DFT results

When GeSb2Sc2Te7 (P-3m1) is calculated with MGGAC, the theoretical widest gap in the density of states around EF is 0.309 eV and the theoretical ε(lowest unoccupied) − ε(highest occupied) is 0.309 eV.
When the (100) surface of Ruddlesden-Popper Ba2O4Sn (8.3 Å film) is calculated with HSE12, the theoretical energy gap is 4.01 eV.
When the (010) surface of Ca5S4Se (C2/m) (4.0 Å film) is calculated with PBEsol+D3, the IP is 4.71 eV.
We ran v2-sregTM on the (11-20) surface of CTiV (R3m) (7.5 Å film) and found that its average DOS within approximately ±0.2 eV of the Fermi level is 0.935 states/eV per atom.
When the (11-20) surface of CsF6Pt (R-3m) (4.0 Å film) is calculated with PBEsol, the E_vac − EF is 7.64 eV.
When BaAl2O4 (P21/m) is calculated with HSE06+BSE, the reflectance (589 nm) is 10.26 % and the real refractive index (589 nm) is 1.942. Experimentally, BaAl2O4 (P63) has a refractive index of 1.683 (at 589 nm).
We ran PBEsol on a (010) film of Mo4Nb (about 9 Å thick ({110} on the underlying cubic axes), with W for the outermost Mo) and found that its E_vac − EF is 4.82 eV.
We ran HSE06 on a (010) film of Nb5Ni (about 13 Å thick ({110} on the underlying cubic axes), with Ti for the outermost Nb) and found that its theoretical energy gap is 0.00 eV.